DFT results

HSE06 predicts that a substitutional Se impurity at the Te site (Se(Te)) in Ag2SrTe2 (space group I4/mmm) (1 out of 18) has a computed widest DOS gap near the Fermi level EF of 1.236 eV and a computed gap between the highest occupied and lowest unoccupied levels of 1.236 eV. r2SCAN+rVV10 gives Al substituting for Ga in Sr4GaSi3 (space group Pmm2) (1 in 4) (remark: doubtful: the average over energy may be far from the value at the Fermi level itself, and can even change the other way) a D(E) averaged from about 0.4 eV below to about 0.4 eV above EF of 0.334 states/eV per atom. LDA gives a substitutional Pb impurity at the In site (Pb(In)) (next to 4 As) in Ga3In3As5Sb (space group Pmm2) (1 out of 6) (remark: doubtful: it includes the strain energy of another functional's geometry) a substitutional energy of 1.17 eV. AM05 predicts that the Au4NiY5(101) surface (space group P4/mmm) (slab thickness = 3.4 Å) (remark: doubtful: it includes the strain energy of another functional's geometry) has a surface energy of 1.54 J m-2. HSEsol gives CoCaF4 (space group I41/a) a computed band gap of 5.45 eV. r2SCAN gives a substitutional B impurity at the Si site (B(Si)) (site 2 of 3) in ZnSi3O7 (space group Cc) (1 out of 12) an a-axis lattice constant of 6.886 Å, a cell parameter along the b axis of 7.827 Å, a cell length c of 9.077 Å, an average distance from the dopant site to its 4 nearest neighbors of 1.495 Å and a relative variation of the volume per atom of -2.114 %. N12-SX gives the Bi2CdK4(11-20) surface (space group R-3m) (slab thickness = 6.1 Å) a computed band gap of 1.02 eV. PBEsol predicts that Rh3NbTi2 (space group P4/mmm) has a formation energy per atom of -0.65 eV/atom. r2SCAN predicts that HfZrTi2N4 (space group R-3m) has a formation energy per atom of -1.89 eV/atom. r2SCAN predicts that a neutral missing Zn atom (v(Zn)) in SnZn2Pt9 (space group P4/mmm) (24-atom simulation cell) has a mean radial displacement of the defect's first coordination shell (positive outward) of -0.021 Å and a greatest distance moved by any host atom of 0.039 Å. OFR2 predicts that In7PAs4Sb2 (space group R3m) has a computed gap between the highest occupied and lowest unoccupied levels of 0.000 eV. optB86b-vdW gives a neutral missing Pt atom (v(Pt)) (next to 8 Al, 1 Ni and 5 Pt) in Al6Ni3Pt2Ir (space group P4mm) (supercell size: 48 atoms, reference: pure elements) (remark: doubtful: it includes the strain energy of another functional's geometry) a formation enthalpy of 1.24 eV.